Computed values

## rutile germanium dioxide, Ga_{Ge}–Si_{Ge} center, charge state -1, C_2v symmetry
RPBE at r2SCAN's lattice results
mean separation of the defect's silicon atom from 4 neighbouring oxygen atoms: 1.778 Å

## hexagonal lanthanum oxide in P-3m1, #164, Si_{La}–Zr_{La} center, defect charge +2, near-Cs geometry, strictly C1
DFT-r2SCAN results
mean separation of the defect's silicon atom from 4 neighbouring oxygen atoms: 1.658 Å
net spin magnetic moment: 0 Bohr magnetons

## ordered Hf0.5Zr0.5O2 in Pc, #7, Al_{Hf}–Si_{Hf} center, polar orthorhombic polymorph, Hf/Zr ordered in alternate (001) layers, net charge -1, local symmetry C1
HSE06 at r2SCAN's lattice results
mean separation of the defect's silicon atom from 4 neighbouring oxygen atoms: 1.654 Å